α-cristobalite SiO2(101) with 4.9 single silanols per nm², reaction O-H* + MoCl5 → O-MoCl4* + HCl, 1.63 nm² cell, gas at 10 Pa by transition-state theory on rev-vdW-DF2//r²SCAN+rVV10 (remark: this method missed its lab check on sticking probabilities; a higher saddle may lie on the way; includes a surface proton's move) → log10 of the net rate per site in s⁻¹, ignoring competing reactions (150 °C) 4.2, log10 of the net rate per site in s⁻¹, ignoring competing reactions (250 °C) 4.1, log10 of the net rate per site in s⁻¹, ignoring competing reactions (350 °C) 4.0, log10 of the net rate per site in s⁻¹, ignoring competing reactions (450 °C) 3.7